DFT results

tetragonal SrTiO3, Sr-site La (La_{Sr}), charge +1, atom: Sr with 12 O at 2.64 to 2.90 Å, 3.9 Å from the defect / r²SCAN ΔSCF (remark: such values missed their lab check, which had only other elements) / change in strontium 3d binding energy from its perfect-crystal value -0.07 eV / initial-state contribution to the Sr 3d core-level shift relative to the perfect crystal -0.08 eV / final-state term of the Sr 3d CLS (referenced to the defect-free bulk) 0.01 eV